DFT results

Al_n (n = 5) on bare rutile-phase TiO2(110), lowest flat-lying form by r2SCAN+rVV10 (remark: an atom lies within the surface; the lowest form lies wholly beneath the top layer; depends on the slab's thickness) => minimum Al-Al interatomic distance in the cluster 2.87 Å, nearest-neighbour distance to surface O 1.80 Å, cluster net charge from Bader analysis 12.89 e, net Hirshfeld spin moment of the cluster 0.0 μ_B, metal–support adhesion energy of the whole cluster, with the free cluster held in its adsorbed shape (positive if bound) 17.31 eV